Calculated properties

We ran HISS on ZrAgZn<sub>2</sub> (#123) and found that its electronic density of states near the Fermi level (within about 0.4 eV) is 0.430 states/eV per atom.

When a Sb dopant on a Se site (Sb<sub>Se</sub>) in Bi<sub>3</sub>SeS<sub>3</sub> (#11) (site fraction 1/4) is calculated with DFT (PBEsol) (remark: doubtful), the substitutional energy is 0.62 eV.

We ran DFT (LDA) on a (110)-cut slab of Au<sub>2</sub>Al (roughly 8 Å in thickness, outermost Al sites occupied by Ga) and found that its workfunction is 4.81 eV.

When Ag<sub>5</sub>Al<sub>2</sub> (#166) is calculated with optB88-vdW (remark: doubtful: it includes the strain energy of another functional's geometry), the formation energy from the elements is 0.00 eV per atom.

When UWC2 (Pnma) is calculated with hybrid DFT (HSE06), the calculated bandgap is 0.00 eV.

We ran DFT (r2SCAN) on Tl substituting for Ga (site 1 of 2) in InGa3Al2As6 (C2) (1 in 12) and found that its a is 12.87 angstrom, its b lattice parameter is 5.768 angstrom, its c-axis lattice parameter is 8.147 angstrom, its average nearest-neighbor distance at the 4-coordinate dopant site is 2.662 angstrom and its atomic volume change ΔΩ/Ω<sub>0</sub> is 1.193 %.

When an Au dopant on a Fe site (Au<sub>Fe</sub>) in R-phase BiFeO<sub>3</sub> (site fraction 1/8) is calculated with DFT (PBEsol), the net magnetic moment of the simulation cell (spin only) is 3 μB and the largest single-site spin moment (m<sub>max</sub>) is 3.545 μB.

When an As dopant on a N site (As<sub>N</sub>) in Ti<sub>6</sub>CN<sub>2</sub> (#136) (site fraction 1/8) is calculated with DFT (r2SCAN), the substitutional energy is 4.52 eV.